DFT results

Q: What does r2SCAN-D4//ωB97X-D3(BJ) give for the protolytic elimination of HCl from RuCl2(CO)3 + HI to form RuClI(CO)3 in the gas phase (remark: the same calculation in ωB97M-V missed its lab check on activation energies; the saddle lies below the separated products)?
A: The ΔH‡ (298 K, singlet path, vs. separated reactants) is -67.4 kJ/mol.

Task: estimate the r2SCAN-D4//ωB97X-D3(BJ) result for the protolytic elimination of HBr from TaBr2Cl3 + HCl to form TaBrCl4 in the gas phase (remark: the same calculation in ωB97M-V missed its lab check on activation energies).
Answer: ΔH‡ (298 K, singlet path, vs. separated reactants) 1.3 kJ/mol

Q: What does PW6B95-D3(BJ)//ωB97X-D3(BJ) give for the ligand-exchange pathway from InH2(CH3) + SiH4 to InH3 + SiH3CH3 in the gas phase (remark: not checked against measurements)?
A: The ΔH‡ (298 K, singlet path, vs. separated reactants) is 119.9 kJ/mol.

Task: estimate the ωB97M-V//ωB97X-D3(BJ) result for the gas-phase ligand exchange Nb(N(CH3)2)5 + Si2H6 → NbH(N(CH3)2)4 + CH3N(CH3)SiH2SiH3 (remark: not checked against measurements).
Answer: ΔH‡ (298 K, singlet path, vs. separated reactants) 43.3 kJ/mol

Task: estimate the PBE0-D3(BJ)//ωB97X-D3(BJ) result for the gas-phase protolysis NbH3Cp2 + N2H4 → NbH3(NH2NH)Cp + CpH (remark: the same calculation in ωB97M-V missed its lab check on activation energies).
Answer: ΔH‡ (298 K, singlet path, vs. separated reactants) 118.2 kJ/mol

Q: What does PW6B95-D3(BJ)//ωB97X-D3(BJ) give for the ligand-exchange pathway from ZrHCl3 + SiH4 to ZrH2Cl2 + SiH3Cl in the gas phase (remark: not checked against measurements; the saddle lies below the separated products)?
A: The ΔH‡ (298 K, singlet path, vs. separated reactants) is 86.1 kJ/mol.

Q: What does r2SCAN-D4//ωB97X-D3(BJ) give for the gas-phase abstraction Cu(acac)2 + Cl → Cu(CH3C(O)CHC(CH2)O)(acac) + HCl (acac: acetylacetonate) (remark: the same calculation in ωB97M-V missed its lab check on activation energies)?
A: The enthalpy of activation at 298 K (triplet pathway, from separated reactants) is -53.2 kJ/mol.

Task: estimate the ωB97M-V//ωB97X-D3(BJ) result for the gas-phase protolysis Mo((CH3)3CN)2(N(CH3)2)2 + CH3CH(CH3)OH → Mo(CH3CH(CH3)O)((CH3)3CN)2(N(CH3)2) + HN(CH3)2 (remark: this method missed its lab check on activation energies).
Answer: ΔH‡ (298 K, singlet path, vs. separated reactants) -1.1 kJ/mol

Task: estimate the PBE0-D3(BJ)//ωB97X-D3(BJ) result for RhF6 + HN(CH3)2 → Rh(N(CH3)2)F5 + HF (protonolysis, gas phase) (remark: the same calculation in ωB97M-V missed its lab check on activation energies; spin-contaminated).
Answer: ΔH‡ (298 K, doublet path, vs. separated reactants) -103.6 kJ/mol

Task: estimate the r2SCAN-D4//ωB97X-D3(BJ) result for the gas-phase protolysis NiCp2 + HBr → NiCpBr + CpH (remark: the same calculation in ωB97M-V missed its lab check on activation energies; part of the path wasn't followed, so the barrier may be higher).
Answer: enthalpy of activation at 298 K (triplet pathway, from separated reactants) 45.7 kJ/mol

Task: estimate the ωB97M-V//ωB97X-D3(BJ) result for the protolytic elimination of HBr from BBr2OCH3 + CH3OH to form BBr(OCH3)2 in the gas phase (remark: this method missed its lab check on activation energies).
Answer: ΔH‡ (298 K, singlet path, vs. separated reactants) 0.2 kJ/mol

Task: estimate the PBE0-D3(BJ)//ωB97X-D3(BJ) result for the gas-phase silylation Ru(C2H5)Cp(CO)2 + SiH2Cl2 → Ru(SiHCl2)Cp(CO)2 + C2H6 (remark: not checked against measurements; part of the path wasn't followed, so the barrier may be higher; a lower saddle may exist).
Answer: ΔH‡ (298 K, singlet path, vs. separated reactants) 146.1 kJ/mol